Calculated properties

crystal & case & theory & remark & log10 of the uptake rate on TiN(100) over that on Si3N4 (150 °C) & log10 of the uptake rate on TiN(100) over that on Si3N4 (250 °C) & log10 of the uptake rate on TiN(100) over that on Si3N4 (350 °C) \\
\hline
clean TiN(100) versus NH2/NH-terminated amorphous Si3N4 (4.3 and 4.3 nm⁻², respectively) & initial uptake of bis(cyclopentadienyl)ruthenium after the inhibitor aniline (100 Pa; a full layer wherever it stays), 10 Pa precursor partial pressure & transition-state theory on optB88-vdW//r2SCAN+rVV10 (no better than guessing on published processes) & r2SCAN+rVV10 missed its lab check on sticking probabilities; first steps on ideal surfaces, not a film's selectivity; one patch of a glass that a learned potential made; the slab has a lower form; this approach missed its lab check on selectivity; uptake on TiN(100) may be too low & -18.7 & -14.9 & -12.4 \\